First-principles data

crystal, case, functional, remark, "reaction energy per molecule (from the uncoated surface and the gas, negative if favourable) [eV]", "reaction energy per area (from the uncoated surface and the gas, negative if favourable) [eV/nm²]", work function of the uncoated surface [eV]
clean Cu(111), "ordered monolayer of the alcohol C4H10O (R-OH → RO* + ½ H2, R = butyl), surface density 4.55 molecules per nm², 1 in each cell", rev-vdW-DF2, not checked against measurements, -0.48, -2.2, 5.06